DFT results

near-interface C dangling bond (top-layer C_Si, three C–C back bonds) in model 4 of polar-face 4H-SiC/SiO2, 0.9 Å into the 4H-SiC from interface 1, the Si face, (0001), of 4H-SiC against SiO2, total charge +1, reaction: C-H + H on an anion → bare C + H2; r2SCAN + transition-state theory with a kT/h prefactor (remark: one path at one site in one model; the reactants have a lower arrangement; the same calculation in HSE06 missed its lab check); log10 kf (kf in s⁻¹, ZPE-corrected) at 125 °C -6.7; log10 kf (kf in s⁻¹, ZPE-corrected) at 400 °C 1.5
O₂Si≡Si• centre near the SiO2/Si(001) interface, model 2, 0.9 Å into the amorphous SiO2 from interface 1, total charge 0, reaction: Si• + HF → Si-F + H; RPBE + transition-state theory with a kT/h prefactor (remark: one path at one site in one model; a route with other bond changes is lower; the released atom ends up bonded, not free; an end point may not be fully relaxed; more than one step, with one saddle converged; not checked against measurements); log10 kf (kf in s⁻¹, ZPE-corrected) at 125 °C 4.5; log10 kf (kf in s⁻¹, ZPE-corrected) at 400 °C 8.1
Si dangling bond (backed by three Si) near the interface of HfO2/SiO2 on Si(001) (model 2), 0.6 Å into the Si from interface 1, the upper (001) face of Si against SiO2, total charge 0, reaction: Si• + H2 → Si-H + H; r2SCAN+rVV10 + transition-state theory with a kT/h prefactor (remark: one path at one site in one model; the same calculation in HSE06 missed its lab check); log10 kf (kf in s⁻¹, ZPE-corrected) at 125 °C -0.2; log10 kf (kf in s⁻¹, ZPE-corrected) at 400 °C 5.4